First-principles data

Compound & Case & Functional & Remark & E$_{ads}$ (negative for stable adsorption) [eV] \\
\hline
HfCl$_4$ adsorbed on a β-Si$_3$N$_4$(0001) surface terminated with 6.0 NH$_2$ nm⁻² and 6.0 NH nm⁻² & coverage 0.67 per nm², intact & RPA@PBEsol//r2SCAN+rVV10 & not checked against measurements & -1.17 \\